| compound | symmetry | theory | remark | highest zone-center phonon [cm-1] |
|---|---|---|---|---|
| Pb3HgS4 | P4/mmm | HSE06 | without LO-TO splitting | 276 |
| Ba$_5$OSe$_4$ | Immm | MACE-MPA-0 (machine-learned potential) | without LO-TO splitting | 236 |